Computed values

Crystal	Space group	Case	Method	Remark	RPBE adsorption energy of N [eV]
YRhZn2(010) slab	Cmcm	-	RPBE	-	-0.61
Dy5SiS5	C2/m	(010) surface	RPBE	-	-0.14
Pb3O2Br2(001) slab	C2/m	-	RPBE	-	3.96
Li15Ge4	I-43d	(110) surface	RPBE	-	-0.27
Mn3Al5(114) slab	I4/mmm	-	RPBE	-	-0.41
InMo3Te3(10-10) slab	P6_3/m	-	RPBE	relaxed again to a volume 10% larger than its try's	1.34
L10 MnGa(101) slab	-	-	RPBE	-	0.14
LiSc3Te4	I4/mmm	(100) surface	RPBE	-	0.21
Th2Mn12P7(10-10) slab	P-6	-	RPBE	-	-1.71
Ru4Ir3(0001) slab	P6_3/m	-	RPBE	-	-0.69
Ru4AlGe3(001) slab	P4/mmm	-	RPBE	-	1.07
τ-MnAl(101) slab	P4/mmm	-	RPBE	-	-0.45
Sc5GeS4	I4/m	-	RPBE	-	0.27
Ce3AsS3(100) slab	P2_13	-	RPBE	-	-0.19
Sc4As3Te(010) slab	Cmmm	-	RPBE	-	0.76
TaNiSi(210) slab	Pnma	-	RPBE	-	-1.18
La4AuGe3(001) slab	Pmm2	-	RPBE	-	-0.87
Th2Zr3Si4(100) slab	P2_1/c	-	RPBE	-	-1.36
ScCo6As4(20-21) slab	P-6m2	-	RPBE	-	-0.65
MnRu4Ga3(110) slab	Im-3m	-	RPBE	-	-0.86
rock-salt ZrN	Fm-3m	(100) surface	RPBE	-	0.84
Cu2GaAlO4(10-10) slab	P-3m1	-	RPBE	-	3.17
Hf4Co7Ge6(211) slab	Im-3m	-	RPBE	-	-1.18
Heusler Ni2ZrIn	Fm-3m	(110) surface	RPBE	-	-1.40
Sr2Mg2Zn15	R-3m	(0001) surface	RPBE	relaxed again to a volume 9% larger than its try's	0.03
Ca2InN	Cmcm	-	RPBE	-	0.43
FeCo5(131) slab	Cmmm	-	RPBE	-	-0.34
MgHfB4(0001) slab	P6/mmm	-	RPBE	-	0.88
Zr2CdIn3(131) slab	Cmmm	-	RPBE	-	-1.49
SrGa2(10-11) slab	P6/mmm	-	RPBE	-	0.07
Sc2HfN3	I4/mmm	-	RPBE	+1.01 eV on another face	0.72
Sc4AsS3(100) slab	I4/mmm	-	RPBE	-	0.70